When aqueous dissociation ([Y(HSO4)(H2O)8]^2+ = [Y(SO4)(H2O)7]^+ + H2O + H^+) (ligand, in any protonation state: sulfate) is calculated with PBE0-D3(BJ)/SMD//B3LYP-D4 with 12 explicit outer waters (remark: the same calculation in ωB97M-V/SMD missed its lab check; the method's mean absolute error on like measurements is 2.2 log units), the pKa at 25 °C is -7.6.

We ran ωB97M-V/SMD//B3LYP-D4 with 12 explicit outer waters on the aqueous equilibrium [Ga(C10H12N2O8)]⁻ + H2O ⇌ [Ga(C10H12N2O8)(OH)]²⁻ + H⁺ (ligand, in any protonation state: ethylenediaminetetraacetate) (remark: this method missed its lab check; the method's mean absolute error on like measurements is 1.6 log units; a structure keeps a stray imaginary mode) and found that its pKa at 25 °C is 5.0 and its standard Gibbs energy of reaction at 25 °C is 28.7 kJ/mol.

We ran ωB97M-V/C-PCM//B3LYP-D4 with no outer waters and a literature proton hydration energy on the formation of the [ScF3(OH)(H2O)2]⁻ anion by H⁺ release from aqueous [ScF3(H2O)3] (remark: the same calculation in ωB97M-V/SMD missed its lab check) and found that its pKa at 25 °C is 8.3.

When the proton dissociation step [Y(C6H5O2)(H2O)6]^2+ <=> [Y(C6H4O2)(H2O)6]^+ + H^+ in water (ligand, in any protonation state: catecholate) is calculated with PBE0-D3(BJ)/SMD//B3LYP-D4 with 12 explicit outer waters (remark: the same calculation in ωB97M-V/SMD missed its lab check; the method's mean absolute error on like measurements is 2.2 log units), the pKa at 25 °C is 3.7.

We ran ωB97M-V/SMD//B3LYP-D4 with 12 explicit outer waters plus a DLPNO-CCSD(T) correction found without them on aqueous dissociation ([TiO(C3H4O4)(H2O)4]^2+ = [TiO(C3H3O4)(H2O)3]^+ + H2O + H^+) (ligand, in any protonation state: malonate) (remark: the same calculation in ωB97M-V/SMD missed its lab check; the method's mean absolute error on like measurements is 1.9 log units) and found that its pKa at 25 °C is -3.9.

We ran DLPNO-CCSD(T)/CBS//B3LYP-D4 plus ωB97M-V/SMD solvation with no outer waters and a literature proton hydration energy on the aqueous equilibrium [Hg(NH2OH)(H2O)5]²⁺ ⇌ [Hg(NH2OH)(OH)(H2O)2]⁺ + 2 H2O + H⁺ (ligand, in any protonation state: hydroxylamine) (remark: the same calculation in ωB97M-V/SMD missed its lab check; the method's mean absolute error on like measurements is 4.4 log units) and found that its pKa at 25 °C is -5.6.

We ran r²SCAN-D4/SMD//B3LYP-D4 with no outer waters and a literature proton hydration energy on the reaction of [Sb(C6H6O7)(OH)] with H2O in water to give [Sb(C6H4O7)(H2O)2]⁻ and H⁺ (ligand, in any protonation state: citrate) (remark: the same calculation in ωB97M-V/SMD missed its lab check; the method's mean absolute error on like measurements is 4.0 log units) and found that its pKa at 25 °C is 5.6.

We ran PBE0-D3(BJ)/SMD//B3LYP-D4 with 12 explicit outer waters on the formation of the [Cr(C6H5O7)(OH)(H2O)2]⁻ anion by H⁺ release from aqueous [Cr(C6H5O7)(H2O)3] (ligand, in any protonation state: citrate) (remark: the same calculation in ωB97M-V/SMD missed its lab check; the method's mean absolute error on like measurements is 2.2 log units) and found that its pKa at 25 °C is 6.8.

When the aqueous equilibrium [Hg(C2H5NO2)(OH)]⁺ + H2O ⇌ [Hg(C2H4NO2)(OH)(H2O)] + H⁺ (ligand, in any protonation state: glycinate) is calculated with ωB97M-V/SMD//B3LYP-D4 with no outer waters and a literature proton hydration energy (remark: this method missed its lab check; the method's mean absolute error on like measurements is 4.1 log units), the pKa at 25 °C is 0.9 and the standard Gibbs energy of reaction at 25 °C is 4.9 kJ/mol.

When the aqueous-phase conversion of [TeO(C2O4)(OH)3]⁻ to [TeO(C2O4)(OH)4]²⁻ that consumes H2O and liberates H⁺ (ligand, in any protonation state: oxalate) is calculated with PBE0-D3(BJ)/SMD//B3LYP-D4 with no outer waters and a literature proton hydration energy (remark: the same calculation in ωB97M-V/SMD missed its lab check; the method's mean absolute error on like measurements is 4.1 log units), the pKa at 25 °C is 10.0.

When the aqueous equilibrium [Sr(C6H5O7)(H2O)5]⁻ ⇌ [Sr(C6H5O7)(OH)(H2O)4]²⁻ + H⁺ (ligand, in any protonation state: citrate) is calculated with ωB97M-V/SMD//B3LYP-D4 with 12 explicit outer waters (remark: this method missed its lab check; the method's mean absolute error on like measurements is 1.6 log units), the pKa at 25 °C is 15.8 and the standard Gibbs energy of reaction at 25 °C is 90.2 kJ/mol.

We ran ωB97M-V/SMD//B3LYP-D4 with no outer waters and a literature proton hydration energy on the aqueous equilibrium [Co(C2O4)(H2O)4]⁺ ⇌ [Co(C2O4)(OH)(H2O)3] + H⁺ (ligand, in any protonation state: oxalate) (remark: this method missed its lab check; the method's mean absolute error on like measurements is 4.1 log units) and found that its pKa at 25 °C is -1.8 and its standard Gibbs energy of reaction at 25 °C is -10.0 kJ/mol.